{"formula": "CdTe", "case": "point defect O_{i}", "xc": "r²SCAN+rVV10", "Q_Bader(O), q = 0 [e]": -1.15, "Q_Bader(O), q = -2 [e]": -1.24}
{"formula": "rock salt PbS", "case": "point defect O_{S}", "xc": "r²SCAN+rVV10", "Q_Bader(O), q = 0 [e]": -1.23}